Simulation summary

PbMoSe4 [P-1]
functional: r²SCAN
remark: doubtful: the gap is so narrow that the bands may be crossed or inverted
calculated minimum direct band gap: 0.189 eV

GaS [Pnnm]
functional: PBEsol
me*: 0.36 m₀

orthorhombic Zr2Co2Ni [Immm]
functional: rSCAN
calculated band gap: 0.0 eV

orthorhombic BiVSe4 [Pnna]
functional: r²SCAN
remark: doubtful: it includes the strain energy of another functional's geometry
E_f: -0.4 eV atom⁻¹

trigonal TaW3S3Se5 [P3m1]
functional: r2SCAN+D3(BJ)
lattice parameter a: 3.286 Å
cell length c: 25.52 Å
mass density: 8.514 g/cm^3
mean NN distance: 2.495 Å

Au3Ni5 [I-4m2], spins ferromagnetic
functional: HSE06
density of states within about 0.4 eV of the Fermi energy: 0.288 states/eV per atom
spin polarisation of the electronic states near the Fermi level: -20.16 %
max. atomic spin moment ms: 0.962 Bohr magnetons

orthorhombic Mn5CoSi6 [Immm]
functional: SevenNet-0 (machine-learned potential)
remark: not the ground state
E_f: -0.3 eV atom⁻¹

monoclinic Ag4NiIn3 [P2/m]
functional: WC
density of states within about 0.2 eV of the Fermi energy: 0.343 states/eV per atom

AgCu5P [P4/mmm], +2.4% biaxial strain in the (100) plane
functional: LAK
density of states within about 0.2 eV of the Fermi energy: 0.326 states/eV per atom

trigonal Nb2MoReSe8 [P3m1]
functional: r2SCAN+rVV10
lattice parameter a: 3.408 Å
cell length c: 25.59 Å
mass density: 7.095 g/cm^3
mean NN distance: 2.558 Å
minimum first-shell coordination distance d_min of Mo: 2.549 Å
maximum distance from Mo to its first-shell neighbors: 2.554 Å

tetragonal LaCuAuSn2 [I-4m2]
functional: r2SCAN+SOC
E_f: -0.5 eV atom⁻¹

Na2PtS2 [Immm], -1.6% uniaxial strain along [010]
functional: optPBE-vdW
reciprocal of the direction-averaged inverse hole effective mass: 1.203 m₀
E_strained − E_unstrained: 1.384 meV/atom
uniaxial stress (+ tensile, − compressive): -1.226 GPa

Nb3Ga2 [P4/mbm], on the lattice of Hf3Ga2
functional: PBEsol
density of states within about 0.2 eV of the Fermi energy: 0.470 states/eV per atom

rhombohedral Sc4RuPd2Zn [R-3m]
functional: LDA
V/N: 17 Å3/atom

trigonal BaIrSiO6 [P312], shear strain of +4.5% between the [0001] and [11-20] directions
functional: v2-sregTM
density of states within about 0.2 eV of the Fermi energy: 0.345 states/eV per atom
spin polarisation of the electronic states near the Fermi level: 42.61 %
max. atomic spin moment ms: 1.356 Bohr magnetons

Cs2MnF5 [P4/mmm], +0.5% biaxial strain in the (001) plane
functional: PBEsol
remark: not the ground state
calculated band gap: 0.2 eV